Formula, Symmetry, Theory, Density of states within about 0.4 eV of the Fermi level [states/eV per atom]
CoPt3Ni4Si8, No. 6, r2SCAN, 0.258